First-principles data

compound  symmetry  method  remark  K0 [GPa]
β-cobalt pyroarsenate  C2/m  GGA-PBEsol  doubtful: it relaxed to a cell whose proportions differ from the given one's by over 8%  140
In4Ga2AsP3Sb2  P1  PET-OMAD-S (machine-learned potential)  -  56
Zr2P2TeSe  Imm2  BEEF-vdW  -  97
Pd3RuSi8  Pm-3m  SevenNet-0 (machine-learned potential)  -  129